Task: estimate the DFT-HSE06 result for Mg2ZnWO6 in #146.
Answer: calculated width of the largest electronic gap close to E_F 4.556 eV and calculated HOMO-LUMO gap 4.556 eV

Q: What does DFT-PBEsol give for a sheet of Zr2Se3Te?
A: The ionization potential is 5.20 eV.

Q: What does MACE-MPA-0 (machine-learned potential) give for V2Sn3Te10 in #12?
A: The E_f is -0.22 eV atom⁻¹.

Q: What does PBEsol+D3(BJ) give for a 2D sheet of antimony phosphide in #160 (5-layer)?
A: The cleavage energy E_cl is 1.46 J m-2.

Q: What does DFT-r2SCAN give for a 2D sheet of ZrSeTe?
A: The ionization potential is 5.07 eV.

Q: What does DFT (LDA) give for V5Ni in #65?
A: The electronic density of states near the Fermi level (within about 0.4 eV) is 1.235 states/eV per atom.

Q: What does DFT-HSE06 give for the neutral He interstitial (He_{i}) in germanium carbide in #194 (cell size N_atoms = 36)?
A: The calculated width of the largest electronic gap close to E_F is 0.999 eV and the calculated HOMO-LUMO gap is 0.999 eV.

Q: What does DFT-PBEsol give for a Ga-on-Al substitution (GaAl) (site 4 of 4) in TiAg2Al9 in #123 (11.1% Ga doping)?
A: The electronic density of states near the Fermi level (within about 0.4 eV) is 0.418 states/eV per atom.

Task: estimate the r2SCAN+SOC result for Ba3CaMg in #63.
Answer: volume per atom 51.7 A^3/atom

Q: What does PBEsol+DMFT give for the SrFe2P2(101) surface in #139 (film thickness 7.1 Å)?
A: The long-time d-shell moment in the paramagnet (maximum over sites) is 1.487 Bohr magnetons, the largest unscreened (instantaneous) d-shell local moment is 2.070 Bohr magnetons and the quasiparticle mass enhancement is 3.028.

Q: What does DFT-PBEsol give for a Ge-on-Tl substitution (GeTl) in NaMoTl2F6 in #225 (1 in every 8 substituted)?
A: The unit-cell edge length a is 8.617 angstrom and the per-atom volume change ΔV/V_0 is 1.162 %.

Q: What does WC give for the LiPdH(110) surface in #123 (film thickness 15.6 Å)?
A: The electronic density of states near the Fermi level (within about 0.2 eV) is 0.153 states/eV per atom.

Q: What does evGW0@r2SCAN give for a 2D sheet of TeSe2 in #5 (3-layer)?
A: The calculated direct gap E_g,dir is 2.567 eV.

Q: What does DFT-HSE06 give for a neutral vacancy on the O sublattice (VO) (3-fold site) in potassium indium tungstate in #164 (36-atom simulation cell, with respect to the elemental phases) (remark: doubtful: it includes the strain energy of another functional's geometry)?
A: The formation energy E_f is 4.48 eV.

Task: estimate the GAM result for an In-on-Si substitution (InSi) (next to 8 Nb and 2 Si) in TaNb4Si3 in #15 (1 in every 12 substituted) (remark: doubtful: it includes the strain energy of another functional's geometry).
Answer: substitutional energy 4.60 eV

Q: What does DFT-PBEsol give for a Si-on-Ga substitution (SiGa) (site 3 of 5) in InGa5As4Sb2 in #25 (1 in every 10 substituted)?
A: The substitutional energy is 1.14 eV.

Task: estimate the DFT-HSE06 result for Ti2RhPtCu2Al2 in #115.
Answer: electronic density of states near the Fermi level (within about 0.4 eV) 0.439 states/eV per atom

Q: What does MS-PBEl give for Ba2CaAu in #160?
A: The electronic density of states near the Fermi level (within about 0.4 eV) is 1.075 states/eV per atom.

Task: estimate the DFT-HSE06 result for the Pt2Cu(0001) surface in #194 (film thickness 13.2 Å).
Answer: WF 5.75 eV

Task: estimate the DFT (LDA) result for the magnesium nitride(11-20) surface in #167 (film thickness 5.4 Å).
Answer: ionization potential 2.69 eV

Q: What does DFT-PBEsol give for InAl4Sb5 in #82?
A: The frequency of the lowest Γ-point optical mode (negative values denote imaginary frequencies) is 62.86 1/cm.

Task: estimate the PBEsol+DMFT result for an Al-on-Mo substitution (AlMo) in a sheet of molybdenum ditelluride (25% Al doping).
Answer: long-time d-shell moment in the paramagnet (maximum over sites) 0.522 Bohr magnetons and largest unscreened (instantaneous) d-shell local moment 1.869 Bohr magnetons

Task: estimate the r2SCAN+D3(BJ) result for an Ir-on-Sn substitution (IrSn) in Sn2TiO4 in #135 (1 in every 8 substituted).
Answer: substitutional energy 4.56 eV

Task: estimate the DFT-PBEsol result for the Pu2Ni2In(100) surface in #127 (film thickness 3.5 Å) (remark: not the ground state).
Answer: magnetic moment 2.27 μ_B/atom

Q: What does DFT-r2SCAN give for the CoPt2Ni4(11-20) surface in #160 (film thickness 5.2 Å)?
A: The electronic density of states near the Fermi level (within about 0.2 eV) is 0.819 states/eV per atom, the spin polarisation of the electronic states near the Fermi level is -54.36 % and the maximum atom-resolved spin moment is 2.161 Bohr magnetons.

Q: What does PET-MAD-S 1.6 (machine-learned potential) give for a Ga-on-Si substitution (GaSi) in YRh4Si2 in #136 (1 in every 8 substituted)?
A: The substitutional energy is 0.98 eV.

Q: What does DFT-PBEsol give for a neutral Ir-on-Ni antisite (IrNi) in YScIrNi in #216 (cell size N_atoms = 32)?
A: The electronic density of states near the Fermi level (within about 0.4 eV) is 0.537 states/eV per atom.

Task: estimate the BLYP result for the YAsO(100) surface in #44 (film thickness 9.8 Å) (remark: doubtful: the cell's symmetry or starting geometry may have kept it from a lower structure).
Answer: electronic density of states near the Fermi level (within about 0.2 eV) 0.411 states/eV per atom

Q: What does OFR2 give for BaPdIn in #12 (remark: doubtful: it includes the strain energy of another functional's geometry)?
A: The E_f is -0.64 eV atom⁻¹.

Q: What does DFT-r2SCAN give for WMo2VSe8 in #156?
A: The electronic density of states near the Fermi level (within about 0.4 eV) is 0.110 states/eV per atom, the spin polarisation of the electronic states near the Fermi level is -21.28 % and the maximum atom-resolved spin moment is 1.087 Bohr magnetons.

Q: What does DFT (LDA) give for Zr5Pb3Se in P63/mcm?
A: The electronic density of states near the Fermi level (within about 0.4 eV) is 0.546 states/eV per atom.

Task: estimate the DFT-HSE06 result for Au3GeSb in #2 (remark: doubtful: it includes the strain energy of another functional's geometry).
Answer: E_f 0.07 eV atom⁻¹